| formula | case | theory | remark | result |
|---|---|---|---|---|
| amorphous InGaZnO4 (cooled at 3 K/ps) | Ga atom (bonded to 4 O at 1.84 to 1.87 Å), defect-free, quenched sample 4 | LAK on r2SCAN geometries | such values missed their lab check; a learned potential made the glass | ⁷¹Ga QCC (C_Q) 16.7 MHz |
| SiO<sub>2</sub>(101) (α-cristobalite, single SiOH: 4.9 nm⁻²) | N atom (in C5H15N2Si; bonded to 2 C and Si) of the adsorbed product of the step O-H* + SiMe2(NMe2)2 → O-SiMe(NMe2)2* + CH4, coverage 0.61 per nm² | r2SCAN ΔSCF on r2SCAN+rVV10 geometries | not checked against measurements; the product may have lower forms | N 1s photoemission peak shift on the binding-energy scale, taking N coordinated to 2 C and one Si in vapor-phase SiMe2(NMe2)2 as zero 0.33 eV; initial-state contribution to the N 1s core-level shift relative to N bonded to 2 C and Si in gas-phase SiMe2(NMe2)2 0.83 eV; screening contribution to ΔBE(N 1s) relative to N bonded to 2 C and Si in gaseous (CH3)2Si[N(CH3)2]2 -0.50 eV |